Simulation summary

Crystal, Symmetry, System, lab value, Method, Remark, Result
MgCdHgSe3, "Cm, monoclinic", -, -, PET-OMAD-S (machine-learned potential), -, energy of formation -0.65 eV/atom
Ga2BAs2Sb, "Imm2, orthorhombic", -, -, PBEsol, -, bulk modulus 78 GPa
Na2CdGeS4, "I-4, tetragonal", -, -, HSE06, -, elastic constant C33 32.49 GPa; elastic constant C44 19.46 GPa; Poisson's ratio (Hill average) 0.353; longitudinal speed of sound in a polycrystal 4.090 km/s; transverse speed of sound in a polycrystal 1.952 km/s; elastic Debye temperature 222.8 K
RbCd5, P6/mmm, -, -, rev-vdW-DF2, -, density of states within about 0.2 eV of the Fermi level 0.436 states/eV per atom
CaBeSi2N4, I-4, -, -, PBEsol, without LO-TO splitting, top optical phonon 876 cm-1
Mg3RhCu2, "P4/mmm, tetragonal", -, -, PBEsol, -, density of states within about 0.2 eV of the Fermi level 0.332 states/eV per atom; shear modulus (Hill average) 46.37 GPa; Young's modulus (Hill average) 118.4 GPa; elastic constant C11 133.5 GPa; elastic constant C12 65.68 GPa; elastic constant C13 73.63 GPa
Cd4HgZnSe6, "P3m1, trigonal", -, -, MACE-MPA-0 (machine-learned potential), -, bulk modulus 41 GPa
ordered Ga0.2In0.8N, "I-4m2, tetragonal", constrained to the ScIn4N5 lattice, -, r²SCAN, -, lowest optical phonon at the zone centre (negative if imaginary) 82.47 cm⁻¹
SrSiO3, "R-3, rhombohedral", -, -, PBEsol, without LO-TO splitting, top optical phonon 768 cm-1
PdTl2F6, Fm-3m, -0.75% uniaxial strain along [110], -, PBEsol, -, lowest optical phonon at the zone centre (negative if imaginary) 38.91 cm⁻¹; mean electronic relative permittivity 3.141; long-wavelength refractive index (mean over directions) 1.772
Ti2Ru2C3, "C2/m, monoclinic", -, -, r²SCAN, -, volume 11.3 Å³/atom
Ag2ZnSnS4, "I-4, tetragonal", -, -, PBEsol, -, volume 22.3 Å³/atom
Pb3Sn3S4Se2, P3m1, +1% uniaxial strain along [0001], -, PBEsol, -, volume 25.6 Å³/atom
Ti2VSi2Ge, "Cmmm, orthorhombic", -, -, r2SCAN+D3(BJ), -, volume 14.0 Å³/atom
gamma′-TiNi3, -, -, "TiNi3 (P63/mmc): formation enthalpy -140.16 kJ/mol, or -0.36317 eV/atom (298 K)", HSE06, doubtful: it includes the strain energy of another functional's geometry, energy of formation -0.41 eV/atom
HfSnO4, "Cmmm, orthorhombic", at 6 gigapascals, -, PBEsol, -, volume 12.0 Å³/atom
Y2CdCu3, "P4mm, tetragonal", -, -, PET-OMat-S (machine-learned potential), without LO-TO splitting, top optical phonon 190 cm-1
BeHg3S4, "I-42m, tetragonal", "+1% equibiaxial strain in (001), other strain components zero", -, r²SCAN, -, lowest optical phonon at the zone centre (negative if imaginary) 29.23 cm⁻¹
Mg3CdZn4Te8, P3m1, -, -, PBEsol, -, elastic constant C13 27.50 GPa; elastic constant C33 77.47 GPa; elastic constant C44 13.06 GPa; Poisson's ratio (Hill average) 0.330; longitudinal speed of sound in a polycrystal 3.596 km/s; transverse speed of sound in a polycrystal 1.810 km/s
Tl3VSe2S2, "Fmm2, orthorhombic", -, -, vdW-DF2, -, energy of mixing from Tl3VS4 and Tl3VSe4 in the I-43m structure -3.060 meV/atom
HfZrNi4B4, Cmmm, +3.6% shear strain between [001] and [010], -, LDA (VWN), -, calculated band gap 0.00 eV
BaTiO3, "P2_1/m, monoclinic", -, BaTiO3 (P4mm): formation enthalpy -1659.8 kJ/mol (298 K), PBEsol, -, energy of formation -3.18 eV/atom
Cd4Mg2Se5Te, "Cm, monoclinic", -, -, PBEsol, -, bulk modulus 48 GPa
La3LuAg4O4, "I4mm, tetragonal", -, -, rev-vdW-DF2, doubtful: it includes the strain energy of another functional's geometry, energy of mixing from LaAgO and LuAgO in the P4/nmm structure 9.433 meV/atom
CuGe2Sb3, "Cm, monoclinic", -, -, HSE06, -, calculated band gap 0.00 eV
YTaGe, "P4/nmm, tetragonal", constrained to the YZrGe lattice, -, r2SCAN+SOC, -, calculated band gap 0.00 eV
Sb2Al3As5, I-4m2, at 3 GPa, -, HSE06, -, density of states within about 0.2 eV of the Fermi level 0.129 states/eV per atom
Ti3MoWAl, I4/mmm, -, -, PET-OMat-S (machine-learned potential), -, shear modulus (Hill average) 29.54 GPa; Young's modulus (Hill average) 82.83 GPa; highest zone-centre vibration of the computed cell 314.2 cm⁻¹; energy of mixing from Ti3Mo2Al and Ti3W2Al in the P4/mmm structure 4.578 meV/atom; Poisson's ratio (Hill average) 0.402; longitudinal speed of sound in a polycrystal 4.842 km/s
AgCu2VSe4, "P-42m, tetragonal", -, -, HSE06, -, energy of formation -0.56 eV/atom
ScWN3, "Pm, monoclinic", -, -, rev-vdW-DF2, -, energy of formation -1.22 eV/atom
Hf4N4SO, Cmmm, -, -, HSE06, doubtful, hole mass (harmonic mean over directions) 0.593 m_e
SO2, "Aea2, orthorhombic", at 3 gigapascals, -, r2SCAN+D3(BJ), -, lowest optical phonon at the zone centre (negative if imaginary) 89.22 cm⁻¹